Simulation summary

optB88-vdW run on WTaS3Te (space group Cm) finished: formation energy = -0.90 eV/atom
GGA-PBEsol run on MoNbN (space group P3m1) finished: near-Fermi-level density of states (DOS, window half-width ≈ 0.4 eV) = 0.619 states/eV per atom
r²SCAN run on SnAu2Ba2As (space group P-6m2), V_Au[0] (next to 3 As), 24-atom cell finished: mean radial shift ⟨Δr⟩ of the defect's first neighbours (negative if inward) = 0.016 Å, max. displacement of host atoms = 0.106 Å
PET-OMat-S+D3(BJ) (machine-learned potential) run on chalcopyrite cadmium germanium diarsenide, N_As, 1 in 16 finished: substitutional energy = 0.67 eV
r2SCAN+D3(BJ) run on W2S3Te (space group P2/m), nanosheet, 2 layers finished: orientationally averaged effective hole mass (harmonic average) = 1.808 m_e
WC run on LaScCu2Ni2 (space group P-3m1) finished: near-Fermi-level density of states (DOS, window half-width ≈ 0.4 eV) = 0.671 states/eV per atom
HSE run on PtRaBr6 (space group R-3m) finished: calculated band-gap energy = 2.05 eV
HSE run on Hf6ZrTi2 (space group P6/mmm), (10-10) surface, 8.4 Å film finished: workfunction = 3.28 eV
PBE0 run on PbSe3 (space group Pnma), Sb_Se (2-fold site), 1 in 24 finished: calculated largest spacing between adjacent energy levels near the Fermi level = 0.917 eV, calculated energy gap between occupied and unoccupied states = 0.917 eV, net spin magnetic moment per cell = 1 μB, largest local magnetic moment (spin contribution) = 0.276 μB
GGA-PBEsol run on AuFrCl3 (space group I4/mmm), Zn_Au (4-fold site), 1 in 8 (remark: doubtful) finished: net spin magnetic moment per cell = 0.495 μB, largest local magnetic moment (spin contribution) = 0.079 μB
GGA-PBEsol run on AgBaAsTe3 (space group P21/m) finished: formation energy = -0.59 eV/atom
GGA-PBEsol run on Ti2Ge (space group I4/mcm) finished: formation energy = -0.63 eV/atom